DFT results

We ran r²SCAN on NiZr3Te6 [No. 2] and found that its formation energy is -0.96 eV/atom. When CsHg5Cl11 [No. 12] is calculated with r²SCAN+rVV10, the formation energy is -1.05 eV/atom. When Na2TcO3 [No. 12] is calculated with r²SCAN+rVV10, the formation energy is -1.85 eV/atom. We ran r²SCAN on Ba3Ga3Al2Si [P-6m2] and found that its formation energy is -0.46 eV/atom. We ran r²SCAN on Ag2ZnGaS4 [I-4] and found that its formation energy is -0.52 eV/atom. When BaSc2Si2O8 [R-3] is calculated with r²SCAN, the formation energy is -3.35 eV/atom. We ran r²SCAN on CsBaP [No. 129] and found that its formation energy is -0.86 eV/atom. We ran r²SCAN on Tb4N2Se3 [No. 12] and found that its formation energy is -2.13 eV/atom. We ran r²SCAN on HfPtSi [No. 62] and found that its formation energy is -1.16 eV/atom. We ran r²SCAN+rVV10 on ThOsO4F4 [F-43m] and found that its formation energy is -2.41 eV/atom. We ran r²SCAN on RaCuBS3 [No. 12] and found that its formation energy is -1.09 eV/atom. We ran GGA-PBE on MnFePt2 [P4/mmm] and found that its formation energy is -0.34 eV/atom. We ran r²SCAN on BaCd2Bi2 [No. 139] and found that its formation energy is -0.53 eV/atom. We ran GGA-PBE on Gd2HfO4Te [No. 123] and found that its formation energy is -3.02 eV/atom. When InCrBr3 [No. 15] is calculated with r²SCAN+rVV10, the formation energy is -0.87 eV/atom. We ran r²SCAN+rVV10 on Na6BiH2Br [No. 225] and found that its formation energy is -0.65 eV/atom.